DFT results

PrAgAl₃ (I4mm) by r²SCAN -> electronic DOS in a window of about ±0.2 eV centered on the Fermi energy 0.657 states/eV per atom, spin polarization ratio near the Fermi energy 51.93 %, isotropic shear modulus μ (Hill approximation) 45.08 GPa, modulus of elasticity (Hill average) 112.9 GPa, stiffness matrix element C11 129.2 GPa, stiffness matrix element C12 38.27 GPa
Pu2Rh2In (P4/mbm), +1.6% uniaxial strain along [100] by HSE -> electronic DOS in a window of about ±0.2 eV centered on the Fermi energy 0.446 states/eV per atom, spin polarization ratio near the Fermi energy 19.80 %, largest local magnetic moment (spin contribution) 4.693 μB
Pd5Ag2Te (I4mm), +2.4% uniaxial strain along [001] by GGA-PBEsol -> electronic DOS in a window of about ±0.2 eV centered on the Fermi energy 0.513 states/eV per atom, elastic strain energy 1.931 meV atom⁻¹, axial stress under uniaxial loading (tensile positive) 1.425 GPa
Pt₄In₃Ge (I4/mmm) by optPBE-vdW -> electronic DOS in a window of about ±0.2 eV centered on the Fermi energy 0.375 states/eV per atom
ordered Ga₀.₂In₀.₈As₀.₂Sb₀.₈ (R3m) by TASK -> electronic DOS in a window of about ±0.2 eV centered on the Fermi energy 0.042 states/eV per atom
LuYTl₆ (P4/mmm), +4.5% [100]/[001] shear strain by r²SCAN -> electronic DOS in a window of about ±0.2 eV centered on the Fermi energy 0.451 states/eV per atom, elastic strain energy 3.872 meV atom⁻¹, stress in shear 1.038 GPa
Pt5Zn3 (Cmmm), -1% uniaxial strain along [001] by TM -> electronic DOS in a window of about ±0.2 eV centered on the Fermi energy 0.550 states/eV per atom
MnCuGa₂ (P4/mmm) by MS-B86bl -> electronic DOS in a window of about ±0.2 eV centered on the Fermi energy 0.349 states/eV per atom, Fermi velocity averaged over the Fermi surface 5.682 10⁵ m/s, spin polarization ratio near the Fermi energy 22.52 %, largest local magnetic moment (spin contribution) 2.637 μB
Co3Si (P63/mmc), +3% uniaxial strain along [0001] by r²SCAN -> electronic DOS in a window of about ±0.2 eV centered on the Fermi energy 0.931 states/eV per atom, elastic strain energy 12.55 meV atom⁻¹, axial stress under uniaxial loading (tensile positive) 12.85 GPa
Zr₃O (P6₃22), under 20 GPa pressure by GGA-PBEsol -> electronic DOS in a window of about ±0.2 eV centered on the Fermi energy 0.590 states/eV per atom
Zr₂IrPd₃Si₄ (P4̄m2) by SG4 -> electronic DOS in a window of about ±0.2 eV centered on the Fermi energy 0.281 states/eV per atom
MoPd₇ (P6̄m2) by r²SCAN -> electronic DOS in a window of about ±0.2 eV centered on the Fermi energy 0.829 states/eV per atom, isotropic shear modulus μ (Hill approximation) 62.56 GPa, modulus of elasticity (Hill average) 170.4 GPa, stiffness matrix element C11 300.8 GPa, stiffness matrix element C12 164.0 GPa, stiffness matrix element C13 144.1 GPa